{"compound": "CuZn3Ga", "space_group": "Cmcm", "system": "(100) surface, 8.6 Å film", "method": "DFT (LDA)", "remark": "doubtful", "N(E) within ~0.2 eV of EF [states/eV per atom]": 0.314}
{"compound": "ordered Ta0.5Nb0.5C", "space_group": "P-1", "system": "neutral carbon vacancy (V_C) (site 1 of 5), 32-atom supercell", "method": "r2SCAN+D3(BJ)-ATM+SOC", "N(E) within ~0.4 eV of EF [states/eV per atom]": 0.342}
{"compound": "AuCa2Ge2", "space_group": "C2/m", "system": "tantalum atom occupying a calcium lattice site (Ta_Ca) (11-fold site), sublattice concentration 1/12", "method": "r2SCAN+SOC", "remark": "doubtful: it includes the strain energy of another functional's geometry", "ΔE_sub [eV]": 3.27}
{"compound": "Sn6NiPd3", "space_group": "P21/c", "system": "neutral tin vacancy (V_Sn) (next to 1 Ni, 4 Pd and 4 Sn), 40-atom supercell", "method": "HISS", "N(E) within ~0.4 eV of EF [states/eV per atom]": 0.334}
{"compound": "IrCr", "space_group": "Pmma", "system": "(100) facet, 8.3 Å slab", "method": "DFT-HSE06", "N(E) within ~0.2 eV of EF [states/eV per atom]": 0.627}
{"compound": "ordered CdSe0.5S0.5", "space_group": "Cmmm", "method": "DFT-r2SCAN", "θD from elastic constants [K]": 165.9}
{"compound": "CrNb", "space_group": "Pm-3m", "method": "DFT-r2SCAN", "lattice constant a [angstrom]": 3.086}
{"compound": "CuBiSF2", "space_group": "Cmcm", "method": "DFT-PBEsol", "atomic volume [Å^3/atom]": 17.3}
{"compound": "CoV11", "space_group": "Immm", "system": "(001) facet, 18.4 Å slab", "method": "DFT (LDA)", "remark": "doubtful: it includes the strain energy of another functional's geometry", "γ_surf [J/m^2]": 3.11}
{"compound": "Ag3MnS4", "space_group": "I-42m", "system": "(100) facet, 8.4 Å slab", "method": "DFT-HSE06", "calculated VBM–CBM gap [eV]": 0.00}
{"compound": "Co2MgCa2", "space_group": "C2/m", "method": "DFT-r2SCAN", "remark": "doubtful: it relaxed to a cell whose proportions differ from the given one's by over 8%", "N(E) within ~0.4 eV of EF [states/eV per atom]": 0.738, "spin polarization near EF [%]": -29.01, "polycrystalline shear modulus in the Voigt-Reuss-Hill approximation [GPa]": 26.92, "modulus of elasticity (Hill average) [GPa]": 67.58, "maximum local spin moment [μ_B]": 1.790, "Hill-averaged Poisson ratio": 0.255}
{"compound": "Ag3Te", "space_group": "Pm-3m", "system": "lead atom occupying a silver lattice site (Pb_Ag), sublattice concentration 1/24", "method": "PET-OMat-S (machine-learned potential)", "ΔE_sub [eV]": 0.25}
{"compound": "SnCaF6", "space_group": "Fm-3m", "system": "(001) facet, 12.7 Å slab", "method": "HSE12s", "calculated minimum direct band gap [eV]": 7.950}
{"compound": "Ta2RuCoSi2", "space_group": "R-3m", "system": "(11-20) surface, 3.9 Å film", "method": "r2SCAN+rVV10", "γ_surf [J/m^2]": 2.27}
{"compound": "Nb6Mg3O11", "space_group": "P-3m1", "system": "lead atom occupying a niobium lattice site (Pb_Nb), sublattice concentration 1/12", "method": "r2SCAN+rVV10", "total spin magnetic moment of the cell [μ_B]": 1, "maximum local spin moment [μ_B]": 0.109}
{"compound": "Ge2STe", "space_group": "Pmc21", "method": "rVV10", "calculated VBM–CBM gap [eV]": 0.85}
{"compound": "YGa3Al2", "space_group": "P-3m1", "system": "(10-10) surface, 7.8 Å film", "method": "DFT-r2SCAN", "electron work function [eV]": 4.36}
{"compound": "GdScGe", "space_group": "I4/mmm", "system": "(001) surface, 15.5 Å film", "method": "DFT-HSE06", "net magnetization [μB per atom]": 2.61}
{"compound": "AgPdCaSi2", "space_group": "I-4m2", "system": "(100) facet, 10.5 Å slab", "method": "PET-OMAD-S (machine-learned potential)", "γ_surf [J/m^2]": 1.14}
{"compound": "WSnO4", "space_group": "P213", "system": "Ga substituting for Sn, 1 in 4", "method": "DFT-PBEsol", "calculated energy gap between occupied and unoccupied states [eV]": 0.899}
{"compound": "Ni8Pt", "space_group": "I4/mmm", "system": "(110) facet, 10.6 Å slab", "method": "DFT-r2SCAN", "electron work function [eV]": 4.90}
{"compound": "Zr2Nb2CN", "space_group": "P4mm", "method": "DFT-r2SCAN", "formation energy from the elements [eV per atom]": -0.72}
{"compound": "NbCr2Se6", "space_group": "C2/m", "system": "sheet, 2 layers", "method": "r2SCAN+rVV10", "average distance from each atom to its closest neighbor [angstrom]": 2.507, "thickness between the outermost atoms [angstrom]": 9.225, "average interlayer distance d [angstrom]": 6.015}
{"compound": "NbTa2C3", "space_group": "P-3m1", "system": "neutral carbon vacancy (V_C) (site 3 of 3), 48-atom supercell", "method": "DFT-PBEsol", "N(E) within ~0.4 eV of EF [states/eV per atom]": 0.335}
{"compound": "ZnCd5Se5Te", "space_group": "P3", "system": "neutral tellurium antisite on the cadmium site (Te_Cd) (site 2 of 3), 36-atom host supercell, chemical potentials taken from the elemental phases", "method": "DFT-r2SCAN", "formation energy [eV]": 3.06}
{"compound": "AlGa3Se2S2", "space_group": "P3m1", "system": "neutral gallium antisite on the selenium site (Ga_Se) (site 1 of 2), 32-atom supercell", "method": "HISS", "remark": "doubtful: the moment doesn't fit the electron count, so bands are partly filled on this k-mesh", "calculated energy gap between occupied and unoccupied states [eV]": 0.000, "total spin magnetic moment of the cell [μ_B]": 1.5, "maximum local spin moment [μ_B]": 0.274}
{"compound": "KSrBi", "space_group": "P63/mmc", "method": "r2SCAN+D3(BJ)-ATM+SOC", "remark": "doubtful: it includes the strain energy of another functional's geometry", "formation energy from the elements [eV per atom]": -0.88}
{"compound": "V2NiS4", "space_group": "C2/m", "system": "(010) facet, 6.3 Å slab", "method": "DFT-HSE06", "electron work function [eV]": 5.38}
{"compound": "ZrAuIn", "space_group": "F-43m", "system": "Cd substituting for In, 1 in 8", "method": "DFT-r2SCAN", "remark": "doubtful: the moment doesn't fit the electron count, so bands are partly filled on this k-mesh", "total spin magnetic moment of the cell [μ_B]": 0.637, "maximum local spin moment [μ_B]": 0.084}
{"compound": "alpha-Cu3V2O8", "space_group": "P-1", "system": "Re substituting for V, 1 in 4", "method": "DFT-PBEsol", "N(E) within ~0.4 eV of EF [states/eV per atom]": 0.360, "spin polarization near EF [%]": -33.21, "total spin magnetic moment of the cell [μ_B]": 2.021, "maximum local spin moment [μ_B]": 0.468}
{"compound": "Sn3In3Au4Sb2", "space_group": "Cm", "method": "r2SCAN+SOC", "N(E) within ~0.4 eV of EF [states/eV per atom]": 0.377}
{"compound": "Ni3GaTe2", "space_group": "P63/mmc", "system": "sheet, 2 layers", "method": "rVV10", "energy of cleavage [J/m^2]": 0.57}